First-principles data

optB88-vdW gives CuAsF$_{4}$ (space group Cmmm, no. 65) (under 8 GPa pressure) a highest spin magnetic moment among all atomic sites of 0.161 Bohr magnetons. rSCAN predicts that TiVO$_{3}$ (space group R-3, no. 148) (remark: not the ground state) has a highest spin magnetic moment among all atomic sites of 2.084 Bohr magnetons. PBEsol predicts that a two-dimensional crystal of MnCdCl$_{4}$ has a highest spin magnetic moment among all atomic sites of 4.430 Bohr magnetons. r²SCAN gives V$_{7}$MnO$_{12}$F$_{4}$ (space group Amm2, no. 38) a highest spin magnetic moment among all atomic sites of 4.360 Bohr magnetons.